Calculated properties

When the gas-phase reaction TaMe5 + H2S → TaMe4(SH) + CH4 is calculated with transition-state theory on CCSD(T)//PBE0-D3(BJ) (remark: not checked against measurements; the barrier from the reactants' complex may be much higher), the log10(k′/s⁻¹), with k′ the pseudo-first-order rate constant at 100 Pa co-reactant and 200 °C is -1.6, the log10(k′/s⁻¹), with k′ the pseudo-first-order rate constant at 100 Pa co-reactant and 300 °C is -1.1 and the log10(k′/s⁻¹), with k′ the pseudo-first-order rate constant at 100 Pa co-reactant and 400 °C is -0.7.